{"compound": "CH2C(O)CHC(O)O(a) → CH2C(O)CHCO(a) + O(a) on the Cu(111) facet", "method": "RPBE//rev-vdW-DF2", "remark": "not checked against measurements", "energy of reaction with all species adsorbed separately [eV]": 0.68}
{"compound": "bare (110)-oriented tungsten surface", "system": "C atom (in C2H6N; bonded to 3 H and N; one of 2 alike) of reacted Ta(NMe2)5 (split into C8H24N4Ta (on W) and C2H6N (on W)), coverage 0.88 per nm²", "method": "r²SCAN on r²SCAN+rVV10 geometries", "remark": "other products may be lower", "ground-state Bader charge of C [e]": 0.33, "final-state Bader charge of C, including the core-hole charge [e]": -0.80, "ΔN_Bader of the adsorbate (core-hole state minus ground state, overestimates charge transfer)": 0.60, "range of initial-state C 1s core-level shifts among like atoms (max − min) [eV]": 0.22}
{"compound": "the aqueous reaction HCl + Ti(OH)3(OTi(OH)3) → TiCl(OH)3 + Ti(OH)4", "system": "undissociated molecules at 1 mol/L in pure water, no explicit solvent", "method": "ωB97M-V/SMD//B3LYP-D4", "remark": "checked against only a few measurements", "reaction Gibbs energy ΔrG at 25 °C [kJ mol⁻¹]": -23.7, "change in electronic energy on reaction [kJ mol⁻¹]": -12.1}
{"compound": "near-interface Si dangling bond with two C and one N back-bonds at nitrided SiO2 on 4H-SiC(11-20)", "system": "0.6 Å into the 4H-SiC from interface 1, total charge 0, reaction: Si• + HF → Si-F + H", "method": "RPBE + transition-state theory with a kT/h prefactor", "remark": "one path at one site in one model; the products have a lower arrangement; not checked against measurements", "log10 of the backward rate constant in s⁻¹, including ZPE correction, at 125 °C": 1.2, "log10 of the backward rate constant in s⁻¹, including ZPE correction, at 400 °C": 6.2}
{"compound": "bare TiN(100)", "system": "reaction Ru(EtCp)(dmpd) → Ru(dmpd)* + EtCp* (Ru(EtCp)(dmpd) = (2,4-dimethylpentadienyl)(ethylcyclopentadienyl)ruthenium) at a full inhibitor layer of ethanol (bound by EtOH → C2H5O* + ½ H2; 6.7 per nm²), 1.78 nm² cell, gas at 10 Pa", "method": "transition-state theory on optB88-vdW//r²SCAN+rVV10", "remark": "not checked against measurements; a surface atom is drawn up, over an unknown barrier; from a constrained structure, not a true saddle; the final products' energy is unknown; with estimated vibrations", "log10 of the net rate per site in s⁻¹ at 150 °C, ignoring competing reactions": -69.5, "log10 of the net rate per site in s⁻¹ at 250 °C, ignoring competing reactions": -56.5, "log10 of the net rate per site in s⁻¹ at 350 °C, ignoring competing reactions": -47.6}
{"compound": "Hf substituted at the Ta position in non-crystalline Ta2N", "system": "mean over sites", "method": "RPBE on r²SCAN geometries", "remark": "not checked against measurements; a learned potential made the glass; some hops don't start from their lowest state; sites were chosen for an easy hop of the host's atom", "defect-pair binding energy with a neighbouring V_Ta (positive: attractive, negative: repulsive) [eV]": 0.50, "vacancy-mediated migration barrier into an adjacent Ta vacancy [eV]": 0.59, "Q − Q_self for the vacancy hop, with Ta as the self-diffusing atom (barrier difference less binding) [eV]": -0.65}
{"compound": "isolated neutral Zn–As atom pair", "system": "lowest electronic state found, spin-unrestricted", "method": "scalar-relativistic r²SCAN", "⟨S²⟩ at 0.25 Å": 0.75, "⟨S²⟩ at 0.3 Å": 0.75, "⟨S²⟩ at 0.35 Å": 0.75, "⟨S²⟩ at 0.4 Å": 0.75, "⟨S²⟩ at 0.45 Å": 8.75, "⟨S²⟩ at 0.5 Å": 0.76}
{"compound": "reaction RuO4* → RuO3* + O* on Al-terminated RuAl(100) precovered with 16.7 O per nm²", "system": "1.07 nm² cell", "method": "RPBE//rev-vdW-DF2", "remark": "the layer has a lower arrangement that the search missed; the surface itself rearranges; the layer rearranges into a lower form than its reference; a reactant or product has no intact minimum", "transition-state energy relative to the gas-phase reactant [eV]": -2.00}
{"compound": "gas-phase reaction CH3CH2CCH → CH2CCH + CH3", "method": "rev-vdW-DF2//PBE0-D3(BJ)", "reaction enthalpy ΔrH at T = 298 K [kJ mol⁻¹]": 311.6}
{"compound": "amorphous InGaZnO4", "system": "Zn atom (bonded to 4 O; to 5 O without the defect; 2.26 Å from the defect) at an O vacancy holding one H (charge +1; as H on metal; the missing O was bonded to 2 In and 1 Zn; nearest metals In at 2.1 Å, In at 2.1 Å, Zn at 2.3 Å, Ga at 2.9 Å and Zn at 3.1 Å)", "method": "r²SCAN", "remark": "such values missed their lab check; a learned potential made the glass; the structure isn't a minimum in HSE06", "⁶⁷Zn NMR quadrupolar coupling parameter C_Q [MHz]": -20.6, "EFG asymmetry parameter η": 0.56}
{"compound": "the reaction MoOBr* → MoBr* + O* on Mo(111)", "method": "r²SCAN+rVV10//rev-vdW-DF2", "remark": "the same calculation in rev-vdW-DF2 missed its lab check", "activation energy from the adsorbed reactant [eV]": 0.84}
{"compound": "C11b-WSi2 (103)[010] STGB with interstitial N", "system": "one solute atom per 1.00 nm²", "method": "PBEsol", "remark": "not checked against measurements", "Rice-Wang change in work of separation per solute atom, solute left in its as-cleaved position (negative if embrittling) [eV]": -2.71}
{"compound": "Pt (platinum)", "space_group": "#225", "system": "in shear on (111) along [-1-12], other stresses relaxed", "method": "r²SCAN", "remark": "a lower, probably false magnetic state was set aside; past the first instability in r2SCAN", "shortest Pt–Pt bond length at peak stress among bonds present in the unstrained crystal [Å]": 2.7, "largest separation of initially neighboring platinum atoms at the highest stress reached [Å]": 2.97}
{"compound": "atomic Br adsorbed on Al/Sc-terminated Al3Sc(111)", "method": "detailed balance with unit sticking on r²SCAN+rVV10//rev-vdW-DF2", "remark": "the same calculation in rev-vdW-DF2 missed its lab check on binding energies", "log10(k_des/s⁻¹) at 200 °C": -24.3, "log10(k_des/s⁻¹) at 300 °C": -17.6, "log10(k_des/s⁻¹) at 400 °C": -13.0}
{"compound": "gaseous LaCl2(NEtMe)", "system": "name: dichloro(ethylmethylamido)lanthanum", "method": "PBE0-D3(BJ)//ωB97X-D3(BJ)", "remark": "not checked against measurements", "vertical ionisation energy (VIE) [eV]": 8.14, "AIE [eV]": 7.41, "electron affinity (vertical) [eV]": 0.91, "adiabatic electron affinity [eV]": 0.96, "vertical detachment energy of the anion [eV]": 1.12}
{"compound": "amorphous WO3 with 4.1 × 10¹⁴ OH/cm² (model of W native oxide)", "system": "reaction O-H* + MoO2Cl2 → O-MoO2Cl* + HCl at a full inhibitor layer of ethanol (bound by EtOH + OH* → C2H5O* + H2O; 3.4 per nm²), 1.46 nm² cell", "method": "r²SCAN+rVV10", "remark": "not checked against measurements; one patch of a glass that a learned potential made", "transition-state energy relative to the separated reactants [eV]": 0.33, "activation energy from the adsorbed state [eV]": 1.09, "inhibitor-induced shift in transition-state energy (inhibited minus uninhibited surface, each at its best site) [eV]": 0.62, "reaction energy from the separated reactants to the adsorbed products [eV]": -0.03, "reaction energy to the fully separated products, referenced to the separated reactants [eV]": 0.31}